Computed values

Q: What does r²SCAN+rVV10 give for Au1 N1 Sr3 (Pm-3m)?
A: The ratio of absorption cross-section to particle volume for a small sphere suspended in water at wavelengths of 400 to 700 nm is 23 μm²/μm³ and the ratio of absorption cross-section to particle volume for a small sphere suspended in water at wavelengths of 700 to 1350 nm is 25 μm²/μm³.

Task: estimate the r2SCAN result for Au2 Cu2 Pd1 Zn2 (C2/m) (remark: metallic, and in good metals electrons carry most of the heat).
Answer: B/G 4.65, longitudinal elastic wave velocity (vl) 3.89 km/s, speed of sound (transverse waves) 1.59 km/s, average sound velocity 1.80 km/s, Debye characteristic temperature 220 K and κ_min 0.67 W/mK